Calculations on In5Sb3As2 (I-4m2) with DFT-PBE yield an average volume per atom of 33.7 Å³ per atom.
Calculations on magnesium chromium oxide (MgCrO₄) (I4₁/amd, tetragonal) with DFT-PBEsol (remark: without LO-TO splitting) yield an ω_max(Γ) of 964 1/cm.
With r2SCAN+rVV10, we obtain for HfNb7N8 (Cmmm) a DOS near E_F (about ±0.4 eV) of 0.415 states/eV per atom.
Calculations on indium aluminum arsenide (InAl₂As₃) (P3m1, trigonal) (keeping the InAl₂Sb₃ lattice) with DFT-PBE yield a calculated band gap of 0.00 eV.
Experiment gives MnGa2O4 (Fd-3m) an ordered moment of 3.6 μB (spinel, for Mn, Mn2+ on tetrahedral A sites, neutron diffraction). Calculations on normal spinel MnGa₂O₄ with DFT-PBEsol yield a largest local magnetic moment (spin contribution) of 4.335 μ_B.
Calculations on In2PCl (P-6m2) with DFT (LDA) yield an average volume per atom of 31.8 Å³ per atom.
With rigid-ion Morse (force field), we obtain for GeSn₃O₈ (R3m, rhombohedral) an average volume per atom of 26.7 Å³ per atom.
Calculations on MgZn7O8 (Pm) with MACE-MPA-0 (machine-learned potential) yield a formation enthalpy of -1.72 eV/atom.
In experiments on unstrained BaTiO3 (Pm-3m), the band gap is 3.41 eV (thermal gap from high-temperature equilibrium conductivity (above 600 C), conductivity minimum vs PO2). Calculations on cubic BaTiO₃ ([001]–[110] shear strain: +2.25%) with GW (G0W0@PBE) yield a calculated direct gap E_g,dir of 3.043 eV.
Calculations on cesium rubidium tin fluoride (CsRbSnF₆) (P3m1, trigonal) ((10-10) in-plane biaxial strain of -1%) with DFT (LDA) (remark: doubtful) yield a harmonic mean of the directional hole effective masses of 1.808 m_0.
With DFT (r2SCAN), we obtain for BiAlO3 (R3m) (+2.4% biaxial strain in the (0001) plane) (remark: doubtful) a shortest center-to-vertex distance in the Bi coordination polyhedron of 2.241 Å and a first-shell Bi bond distance (max.) of 2.241 Å.
Calculations on intermetallic Na₂CdSn (P6₃/mmc, hexagonal) with DFT (r2SCAN) yield a formation enthalpy of -0.28 eV/atom.
Calculations on HfZrO4 (P-4m2) (-1% biaxial strain in the (001) plane) with HSE06@PBE yield a calculated band gap of 6.36 eV.
With DFT-PBEsol, we obtain for intermetallic MnPt₂Ni₉ (P4/mmm, tetragonal) (remark: doubtful: it includes the strain energy of another functional's geometry) a formation enthalpy of -0.04 eV/atom.
Calculations on indium gallium antimonide (In₃GaSb₄) (R3m, rhombohedral) with DFT (r2SCAN) yield a DOS near E_F (about ±0.2 eV) of 0.029 states/eV per atom.
With AM05, we obtain for barium palladium oxide (BaPdO₂) (P4/mmm, tetragonal) (remark: doubtful) a DOS near E_F (about ±0.4 eV) of 0.489 states/eV per atom.